CdIn4Sb4Se [R3m] by r2SCAN+rVV10 → density 5.64 g/cm³, energy above competing phases 18 meV/atom, cohesive energy 2.87 eV/atom